compound; system; theory; remark; surface stress along the 7.55 Å cell edge (tensile positive) [N/m]; tension-positive surface stress at right angles to the cell's 7.55 Å side [N/m]; absolute shear surface stress along the 7.55 Å lattice vector [N/m]
a free-standing (101) film of 6 cation layers cut from anatase (I41/amd) TiO2; 2×1 cell, bare; r2SCAN+rVV10; not checked against measurements; 2.33; 0.46; 0.00